First-principles data

| crystal | symmetry | system | theory | remark | result |
|---|---|---|---|---|---|
| antiperovskite La3PbC | - | cell and coordinates from the r²SCAN meta-GGA | PBEsol + Boltzmann transport with a constant relaxation time | the same calculation in r2SCAN missed its lab check on Hall coefficients for a constant mean free path | ordinary RH (295 K, B → 0) -6.42 ×10⁻¹⁰ m³/C |
| B1 scandium antimonide | - | cell and coordinates from the r²SCAN meta-GGA | r²SCAN + Boltzmann transport with a constant mean free path | this method missed its lab check; without dispersion, so weakly bound layers or chains may lie too far apart; the mean Hall coefficient's sign depends on the scattering that is assumed; the bands' parts of the mean Hall coefficient nearly cancel, so unequal scattering could change even its sign | ordinary RH (295 K, B → 0) -5.65 ×10⁻¹⁰ m³/C |
| Ni13In9 | C2/m, No. 12 | r2SCAN-relaxed structure, b < c < a | HSE06 + Boltzmann transport with a constant mean free path | the same calculation in r2SCAN missed its lab check | direction-averaged initial slope dρ_H/dB of the ordinary Hall resistivity at 295 K (negative if electron-like) -1.61 ×10⁻¹⁰ m³/C |
| LaIr2B2C | I4/mmm, No. 139 | cell and coordinates from the r²SCAN meta-GGA | r²SCAN + Boltzmann transport with a constant mean free path | this method missed its lab check | normal Hall coefficient at 295 K (low field along a, negative for n-type conduction) 3.52 ×10⁻¹⁰ m³/C; RH (ordinary, B → 0, B ∥ c, T = 295 K, negative if electron-like) 2.15 ×10⁻¹⁰ m³/C; direction-averaged initial slope dρ_H/dB of the ordinary Hall resistivity at 295 K (negative if electron-like) 3.06 ×10⁻¹⁰ m³/C |
| Pt2CuAl | P4/mmm, No. 123 | cell and coordinates from the r²SCAN meta-GGA | PBEsol + Boltzmann transport with a constant relaxation time | the same calculation in r2SCAN missed its lab check on Hall coefficients for a constant mean free path | normal Hall coefficient at 295 K (low field along a, negative for n-type conduction) 3.40 ×10⁻¹⁰ m³/C; RH (ordinary, B → 0, B ∥ c, T = 295 K, negative if electron-like) 10.1 ×10⁻¹⁰ m³/C; direction-averaged initial slope dρ_H/dB of the ordinary Hall resistivity at 295 K (negative if electron-like) 5.63 ×10⁻¹⁰ m³/C |
| NaTl-type LiZn | Fd-3m | - | r²SCAN + Boltzmann transport with electron-phonon scattering | this method missed its lab check on Hall coefficients for a constant mean free path | ordinary RH (295 K, B → 0) 1.10 ×10⁻¹⁰ m³/C; phonon-limited μH(295 K) 15 cm2/V·s |
| π-phase Mg3FeAl9Si5 | - | cell and coordinates from the r²SCAN meta-GGA | PBEsol + Boltzmann transport with a constant mean free path | the same calculation in r2SCAN missed its lab check | normal Hall coefficient at 295 K (low field along a, negative for n-type conduction) 9.18 ×10⁻¹⁰ m³/C; RH (ordinary, B → 0, B ∥ c, T = 295 K, negative if electron-like) -2.80 ×10⁻¹⁰ m³/C; direction-averaged initial slope dρ_H/dB of the ordinary Hall resistivity at 295 K (negative if electron-like) 5.19 ×10⁻¹⁰ m³/C |
| KNb4O5F | P4/mmm, No. 123 | cell and coordinates from the r²SCAN meta-GGA | r²SCAN + spin-orbit coupling + Boltzmann transport with a constant mean free path | the same calculation in r2SCAN missed its lab check; a component's sign depends on the scattering that is assumed; so anisotropic that a polycrystal's value can lie far from the mean | normal Hall coefficient at 295 K (low field along a, negative for n-type conduction) -4.69 ×10⁻¹⁰ m³/C; RH (ordinary, B → 0, B ∥ c, T = 295 K, negative if electron-like) -3.46 ×10⁻¹⁰ m³/C; direction-averaged initial slope dρ_H/dB of the ordinary Hall resistivity at 295 K (negative if electron-like) -4.28 ×10⁻¹⁰ m³/C |
| Pd3Pb2Te2 | Pmmn | r2SCAN structure, axes a < c < b | r²SCAN + Boltzmann transport with a constant relaxation time | this method missed its lab check on Hall coefficients for a constant mean free path | normal Hall coefficient at 295 K (low field along a, negative for n-type conduction) 0.669 ×10⁻¹⁰ m³/C; low-field Hall coefficient R0 for H ∥ b at T = 295 K -3.62 ×10⁻¹⁰ m³/C; RH (ordinary, B → 0, B ∥ c, T = 295 K, negative if electron-like) -8.58 ×10⁻¹⁰ m³/C; direction-averaged initial slope dρ_H/dB of the ordinary Hall resistivity at 295 K (negative if electron-like) -3.85 ×10⁻¹⁰ m³/C |
| orthorhombic BaNi2P4 | - | r²SCAN geometry, a < b < c setting | LAK + Boltzmann transport with a constant mean free path | the same calculation in r2SCAN missed its lab check | normal Hall coefficient at 295 K (low field along a, negative for n-type conduction) 3.20 ×10⁻¹⁰ m³/C; low-field Hall coefficient R0 for H ∥ b at T = 295 K 7.19 ×10⁻¹⁰ m³/C; RH (ordinary, B → 0, B ∥ c, T = 295 K, negative if electron-like) 3.97 ×10⁻¹⁰ m³/C; direction-averaged initial slope dρ_H/dB of the ordinary Hall resistivity at 295 K (negative if electron-like) 4.79 ×10⁻¹⁰ m³/C |
| MgGa2 | P63/mmc, No. 194 | cell and coordinates from the r²SCAN meta-GGA | HSE06 + Boltzmann transport with a constant relaxation time | the same calculation in r2SCAN missed its lab check on Hall coefficients for a constant mean free path | normal Hall coefficient at 295 K (low field along a, negative for n-type conduction) -2.75 ×10⁻¹⁰ m³/C; RH (ordinary, B → 0, B ∥ c, T = 295 K, negative if electron-like) -1.58 ×10⁻¹⁰ m³/C; direction-averaged initial slope dρ_H/dB of the ordinary Hall resistivity at 295 K (negative if electron-like) -2.36 ×10⁻¹⁰ m³/C |
| Li2AgSn2 | I41/amd, No. 141 | cell and coordinates from the r²SCAN meta-GGA | PBEsol + Boltzmann transport with a constant mean free path | the same calculation in r2SCAN missed its lab check | normal Hall coefficient at 295 K (low field along a, negative for n-type conduction) 8.43 ×10⁻¹⁰ m³/C; RH (ordinary, B → 0, B ∥ c, T = 295 K, negative if electron-like) 4.46 ×10⁻¹⁰ m³/C; direction-averaged initial slope dρ_H/dB of the ordinary Hall resistivity at 295 K (negative if electron-like) 7.11 ×10⁻¹⁰ m³/C |
| LaNi2Sn2 | P4/nmm, No. 129 | cell and coordinates from the r²SCAN meta-GGA | r²SCAN + Boltzmann transport with a constant mean free path | this method missed its lab check | normal Hall coefficient at 295 K (low field along a, negative for n-type conduction) 1.42 ×10⁻¹⁰ m³/C; RH (ordinary, B → 0, B ∥ c, T = 295 K, negative if electron-like) -0.390 ×10⁻¹⁰ m³/C; direction-averaged initial slope dρ_H/dB of the ordinary Hall resistivity at 295 K (negative if electron-like) 0.820 ×10⁻¹⁰ m³/C |
| YIrSi | Pnma, No. 62 | structure optimized with r2SCAN, axes chosen so that c > a > b | PBEsol + Boltzmann transport with a constant mean free path | the same calculation in r2SCAN missed its lab check; the mean Hall coefficient's sign depends on the scattering that is assumed | normal Hall coefficient at 295 K (low field along a, negative for n-type conduction) 2.42 ×10⁻¹⁰ m³/C; low-field Hall coefficient R0 for H ∥ b at T = 295 K 1.20 ×10⁻¹⁰ m³/C; RH (ordinary, B → 0, B ∥ c, T = 295 K, negative if electron-like) -5.47 ×10⁻¹⁰ m³/C; direction-averaged initial slope dρ_H/dB of the ordinary Hall resistivity at 295 K (negative if electron-like) -0.619 ×10⁻¹⁰ m³/C |
| La5Ni2Al3 | Cmcm, No. 63 | r2SCAN-relaxed structure, b < c < a | LAK + Boltzmann transport with a constant relaxation time | the same calculation in r2SCAN missed its lab check on Hall coefficients for a constant mean free path; the mean Hall coefficient's sign depends on the scattering that is assumed | normal Hall coefficient at 295 K (low field along a, negative for n-type conduction) 1.88 ×10⁻¹⁰ m³/C; low-field Hall coefficient R0 for H ∥ b at T = 295 K -4.47 ×10⁻¹⁰ m³/C; RH (ordinary, B → 0, B ∥ c, T = 295 K, negative if electron-like) 0.871 ×10⁻¹⁰ m³/C; direction-averaged initial slope dρ_H/dB of the ordinary Hall resistivity at 295 K (negative if electron-like) -0.573 ×10⁻¹⁰ m³/C |
| LaOs2Si2 | I4/mmm | r2SCAN structure | LAK + Boltzmann transport with a constant relaxation time | the same calculation in r2SCAN missed its lab check on Hall coefficients for a constant mean free path; so anisotropic that a polycrystal's value can lie far from the mean | normal Hall coefficient at 295 K (low field along a, negative for n-type conduction) 4.18 ×10⁻¹⁰ m³/C; RH (ordinary, B → 0, B ∥ c, T = 295 K, negative if electron-like) 3.67 ×10⁻¹⁰ m³/C; direction-averaged initial slope dρ_H/dB of the ordinary Hall resistivity at 295 K (negative if electron-like) 4.01 ×10⁻¹⁰ m³/C |
| CaNi2P2 | I4/mmm, No. 139 | cell and coordinates from the r²SCAN meta-GGA | r²SCAN + Boltzmann transport with a constant relaxation time | this method missed its lab check on Hall coefficients for a constant mean free path | normal Hall coefficient at 295 K (low field along a, negative for n-type conduction) -0.489 ×10⁻¹⁰ m³/C; RH (ordinary, B → 0, B ∥ c, T = 295 K, negative if electron-like) 0.396 ×10⁻¹⁰ m³/C; direction-averaged initial slope dρ_H/dB of the ordinary Hall resistivity at 295 K (negative if electron-like) -0.194 ×10⁻¹⁰ m³/C |
| NiAs-type PtSb | P63/mmc, No. 194 | cell and coordinates from the r²SCAN meta-GGA | r²SCAN + spin-orbit coupling + Boltzmann transport with a constant relaxation time | the same calculation in r2SCAN missed its lab check on Hall coefficients for a constant mean free path | normal Hall coefficient at 295 K (low field along a, negative for n-type conduction) 0.642 ×10⁻¹⁰ m³/C; RH (ordinary, B → 0, B ∥ c, T = 295 K, negative if electron-like) -2.04 ×10⁻¹⁰ m³/C; direction-averaged initial slope dρ_H/dB of the ordinary Hall resistivity at 295 K (negative if electron-like) -0.251 ×10⁻¹⁰ m³/C |
| Y2Ir3Si5 | Ibam, No. 72 | r2SCAN-relaxed structure, c < a < b | PBEsol + Boltzmann transport with a constant mean free path | the same calculation in r2SCAN missed its lab check | normal Hall coefficient at 295 K (low field along a, negative for n-type conduction) 4.44 ×10⁻¹⁰ m³/C; low-field Hall coefficient R0 for H ∥ b at T = 295 K -3.26 ×10⁻¹⁰ m³/C; RH (ordinary, B → 0, B ∥ c, T = 295 K, negative if electron-like) 4.34 ×10⁻¹⁰ m³/C; direction-averaged initial slope dρ_H/dB of the ordinary Hall resistivity at 295 K (negative if electron-like) 1.84 ×10⁻¹⁰ m³/C |
| magnesium plumbide | Pnma, No. 62 | structure optimized with r2SCAN, axes chosen so that c > a > b | r²SCAN + Boltzmann transport with a constant relaxation time | this method missed its lab check on Hall coefficients for a constant mean free path; a component's sign depends on the scattering that is assumed | normal Hall coefficient at 295 K (low field along a, negative for n-type conduction) -3.56 ×10⁻¹⁰ m³/C; low-field Hall coefficient R0 for H ∥ b at T = 295 K -19.9 ×10⁻¹⁰ m³/C; RH (ordinary, B → 0, B ∥ c, T = 295 K, negative if electron-like) -5.83 ×10⁻¹⁰ m³/C; direction-averaged initial slope dρ_H/dB of the ordinary Hall resistivity at 295 K (negative if electron-like) -9.78 ×10⁻¹⁰ m³/C |
| ε-AuSn2 | - | r²SCAN geometry, a < b < c setting | r²SCAN + spin-orbit coupling + Boltzmann transport with a constant mean free path | the same calculation in r2SCAN missed its lab check; the mean Hall coefficient's sign depends on the scattering that is assumed | normal Hall coefficient at 295 K (low field along a, negative for n-type conduction) 11.6 ×10⁻¹⁰ m³/C; low-field Hall coefficient R0 for H ∥ b at T = 295 K 4.27 ×10⁻¹⁰ m³/C; RH (ordinary, B → 0, B ∥ c, T = 295 K, negative if electron-like) -10.1 ×10⁻¹⁰ m³/C; direction-averaged initial slope dρ_H/dB of the ordinary Hall resistivity at 295 K (negative if electron-like) 1.92 ×10⁻¹⁰ m³/C |
| CaPtSi | Pnma | r2SCAN structure, axes b < a < c | r²SCAN + Boltzmann transport with a constant mean free path | this method missed its lab check; a component's sign depends on the scattering that is assumed; the bands' parts of the mean Hall coefficient nearly cancel, so unequal scattering could change even its sign | normal Hall coefficient at 295 K (low field along a, negative for n-type conduction) 3.19 ×10⁻¹⁰ m³/C; low-field Hall coefficient R0 for H ∥ b at T = 295 K -1.46 ×10⁻¹⁰ m³/C; RH (ordinary, B → 0, B ∥ c, T = 295 K, negative if electron-like) -1.67 ×10⁻¹⁰ m³/C; direction-averaged initial slope dρ_H/dB of the ordinary Hall resistivity at 295 K (negative if electron-like) 0.023 ×10⁻¹⁰ m³/C |
| Ca5Cu2Cd | I4/mcm, No. 140 | cell and coordinates from the r²SCAN meta-GGA | r²SCAN + Boltzmann transport with a constant mean free path | this method missed its lab check; a component's sign depends on the scattering that is assumed; the bands' parts of the mean Hall coefficient nearly cancel, so unequal scattering could change even its sign | normal Hall coefficient at 295 K (low field along a, negative for n-type conduction) -0.771 ×10⁻¹⁰ m³/C; RH (ordinary, B → 0, B ∥ c, T = 295 K, negative if electron-like) 0.527 ×10⁻¹⁰ m³/C; direction-averaged initial slope dρ_H/dB of the ordinary Hall resistivity at 295 K (negative if electron-like) -0.338 ×10⁻¹⁰ m³/C |
| Hf2Ni2Sn | P4/mbm, No. 127 | cell and coordinates from the r²SCAN meta-GGA | PBEsol + Boltzmann transport with a constant relaxation time | the same calculation in r2SCAN missed its lab check on Hall coefficients for a constant mean free path; so anisotropic that a polycrystal's value can lie far from the mean | normal Hall coefficient at 295 K (low field along a, negative for n-type conduction) 1.25 ×10⁻¹⁰ m³/C; RH (ordinary, B → 0, B ∥ c, T = 295 K, negative if electron-like) 1.83 ×10⁻¹⁰ m³/C; direction-averaged initial slope dρ_H/dB of the ordinary Hall resistivity at 295 K (negative if electron-like) 1.44 ×10⁻¹⁰ m³/C |
| BaZn2Sn2 | P4/nmm, No. 129 | cell and coordinates from the r²SCAN meta-GGA | LAK + Boltzmann transport with a constant relaxation time | the same calculation in r2SCAN missed its lab check on Hall coefficients for a constant mean free path; may not be converged; so anisotropic that a polycrystal's value can lie far from the mean | normal Hall coefficient at 295 K (low field along a, negative for n-type conduction) 3.35 ×10⁻¹⁰ m³/C; RH (ordinary, B → 0, B ∥ c, T = 295 K, negative if electron-like) 1.09 ×10⁻¹⁰ m³/C; direction-averaged initial slope dρ_H/dB of the ordinary Hall resistivity at 295 K (negative if electron-like) 2.60 ×10⁻¹⁰ m³/C |
| tantalum dihydride | Fm-3m, No. 225 | - | PBEsol + Boltzmann transport with electron-phonon scattering | the same calculation in r2SCAN missed its lab check on Hall coefficients for a constant mean free path | ordinary RH (295 K, B → 0) -2.15 ×10⁻¹⁰ m³/C; phonon-limited μH(295 K) 12 cm2/V·s |
| α-diniobium carbide | Pnma, No. 62 | r2SCAN-relaxed structure, b < c < a | PBEsol + Boltzmann transport with a constant relaxation time | the same calculation in r2SCAN missed its lab check on Hall coefficients for a constant mean free path | normal Hall coefficient at 295 K (low field along a, negative for n-type conduction) -13.8 ×10⁻¹⁰ m³/C; low-field Hall coefficient R0 for H ∥ b at T = 295 K -50.5 ×10⁻¹⁰ m³/C; RH (ordinary, B → 0, B ∥ c, T = 295 K, negative if electron-like) -17.2 ×10⁻¹⁰ m³/C; direction-averaged initial slope dρ_H/dB of the ordinary Hall resistivity at 295 K (negative if electron-like) -27.2 ×10⁻¹⁰ m³/C |
| BaCu8As4 | I4/m, No. 87 | cell and coordinates from the r²SCAN meta-GGA | PBEsol + Boltzmann transport with a constant relaxation time | the same calculation in r2SCAN missed its lab check on Hall coefficients for a constant mean free path; so anisotropic that a polycrystal's value can lie far from the mean | normal Hall coefficient at 295 K (low field along a, negative for n-type conduction) 4.91 ×10⁻¹⁰ m³/C; RH (ordinary, B → 0, B ∥ c, T = 295 K, negative if electron-like) 8.15 ×10⁻¹⁰ m³/C; direction-averaged initial slope dρ_H/dB of the ordinary Hall resistivity at 295 K (negative if electron-like) 5.99 ×10⁻¹⁰ m³/C |
| BaNi12B6 | R-3m, No. 166 | cell and coordinates from the r²SCAN meta-GGA | PBEsol + Boltzmann transport with a constant relaxation time | the same calculation in r2SCAN missed its lab check on Hall coefficients for a constant mean free path; a component's sign depends on the scattering that is assumed | normal Hall coefficient at 295 K (low field along a, negative for n-type conduction) -1.49 ×10⁻¹⁰ m³/C; RH (ordinary, B → 0, B ∥ c, T = 295 K, negative if electron-like) 0.118 ×10⁻¹⁰ m³/C; direction-averaged initial slope dρ_H/dB of the ordinary Hall resistivity at 295 K (negative if electron-like) -0.951 ×10⁻¹⁰ m³/C |
| SrAg5 | P6/mmm, No. 191 | cell and coordinates from the r²SCAN meta-GGA | HSE06 + Boltzmann transport with a constant mean free path | the same calculation in r2SCAN missed its lab check | normal Hall coefficient at 295 K (low field along a, negative for n-type conduction) -1.27 ×10⁻¹⁰ m³/C; RH (ordinary, B → 0, B ∥ c, T = 295 K, negative if electron-like) -2.84 ×10⁻¹⁰ m³/C; direction-averaged initial slope dρ_H/dB of the ordinary Hall resistivity at 295 K (negative if electron-like) -1.79 ×10⁻¹⁰ m³/C |
| TaPt2 | Cmcm, No. 63 | DFT structure at the r2SCAN level, a axis longest and c shortest | r²SCAN + spin-orbit coupling + Boltzmann transport with a constant relaxation time | the same calculation in r2SCAN missed its lab check on Hall coefficients for a constant mean free path | normal Hall coefficient at 295 K (low field along a, negative for n-type conduction) 3.39 ×10⁻¹⁰ m³/C; low-field Hall coefficient R0 for H ∥ b at T = 295 K 1.16 ×10⁻¹⁰ m³/C; RH (ordinary, B → 0, B ∥ c, T = 295 K, negative if electron-like) 2.85 ×10⁻¹⁰ m³/C; direction-averaged initial slope dρ_H/dB of the ordinary Hall resistivity at 295 K (negative if electron-like) 2.47 ×10⁻¹⁰ m³/C |
| Pd2Be | I4/mmm | r2SCAN structure | LAK + Boltzmann transport with a constant mean free path | the same calculation in r2SCAN missed its lab check; a component's sign depends on the scattering that is assumed | normal Hall coefficient at 295 K (low field along a, negative for n-type conduction) -0.816 ×10⁻¹⁰ m³/C; RH (ordinary, B → 0, B ∥ c, T = 295 K, negative if electron-like) 0.298 ×10⁻¹⁰ m³/C; direction-averaged initial slope dρ_H/dB of the ordinary Hall resistivity at 295 K (negative if electron-like) -0.445 ×10⁻¹⁰ m³/C |